r2SCAN meta-GGA run on tetragonal Mn(BH₄)₂ in I4₁/acd, no. 142 finished: largest sphere-integrated spin magnetic moment = 4.00 μB, energy of the lowest competing magnetic order relative to the lowest altermagnetic order = -1.4 meV per magnetic atom
r2SCAN meta-GGA run on monoclinic AgAu₃Ga₂ in C2/c, no. 15 finished: DOS(E_F) (with SOC) = 0.28 per eV per atom
r²SCAN+rVV10 run on C21H15FO2 in P21 finished: hole effective mass m_h* at 3° to the [101] axis = 9.8 m_e, m_h* along b = 10 m_e, hole effective mass m_h* at 13° to the [101̄] axis = 30 m_e
r²SCAN+U run on LaCe2O4I in P4/mmm finished: magnitude of the O quadrupole coupling constant = 0.712 MHz, highest-frequency O NQR line = 0.213 MHz, V_zz(I) = -2.11 ×10²¹ V/m², asymmetry parameter of the electric field gradient at I = 0.00, magnitude of the I quadrupole coupling constant = 35.2 MHz, highest-frequency I NQR line = 10.6 MHz